Computed values

Ru₂Ti (P6̄m2), fixed MoRu₂ cell | DFT-PBEsol | ρλ along the c-axis: 10.44 10⁻¹⁶ Ω m²
delta-Al₃Pd₂, biaxially strained by +1% in the (112̄0) plane | DFT-r2SCAN | mean density of states in a window of roughly ±0.2 eV centred on E_F: 0.217 states/eV per atom | energy difference ΔE with respect to the unstrained lattice: 2.480 meV/atom | half-trace of the in-plane stress tensor (compression negative): 2.500 GPa
FeSi₂ (iron disilicide) (P4/mmm), -1% axial strain in the [001] direction | HSEsol | computed band gap: 0.0 eV [expt.: unstrained FeSi2 (β, Cmce): band gap 0.86 eV (77 K, indirect, optical measurements)]
MoAs (molybdenum monoarsenide) (P6̄m2), fixed MoP cell | DFT-HSE06 | mean density of states in a window of roughly ±0.2 eV centred on E_F: 0.257 states/eV per atom | Fermi-surface average of v_F: 8.765 10⁵ m/s
ordered InSe₀.₅S₀.₅ (Pmn2₁) | DD-r2SCANH | computed band gap: 2.1 eV
ordered Sr₀.₈Ca₀.₂Te (I4/mmm) | DFT-r2SCAN | formation energy per atom: -2.0 eV per atom
Ni2AuCd (P4/mmm), +0.5% uniaxial strain along [100] | DFT-PBEsol | mean density of states in a window of roughly ±0.2 eV centred on E_F: 0.941 states/eV per atom | Fermi-surface average of v_F: 2.960 10⁵ m/s | energy difference ΔE with respect to the unstrained lattice: -0.012 meV/atom | σ (uniaxial, tension positive): 0.308 GPa
Mg2CdHgZnS5 (Cm) | r2SCAN+D3(BJ)-ATM | computed band gap: 1.9 eV
Al₃GaInSb₅ (R3m) | r2SCAN+rVV10 | volume per atom: 30 Å^3/atom
TaNb₂ZrS₈ (P3m1) | r2SCAN+D3(BJ) | frequency of the lowest Γ-point optical mode (negative values denote imaginary frequencies): 14.35 1/cm
ZnNi₂IrB (P4/mmm) | DFT-PBEsol | frequency of the lowest Γ-point optical mode (negative values denote imaginary frequencies): 81.21 1/cm
ZnAuMo (P4mm) | HISS+SOC | computed band gap: 0.0 eV
Sn₂AgZnSr (I4̄m2) | PBEsol+D3(BJ) | volume per atom: 23 Å^3/atom
NbPt2SSe5 (P3m1) | DFT (LDA) | mean density of states in a window of roughly ±0.2 eV centred on E_F: 0.302 states/eV per atom
B₃NP₂ (Imm2) | DD-RSH-CAM | computed band gap: 1.5 eV
Zn₃NiAg₄ (P4/mmm) | DFT-PBEsol | frequency of the lowest Γ-point optical mode (negative values denote imaginary frequencies): 64.41 1/cm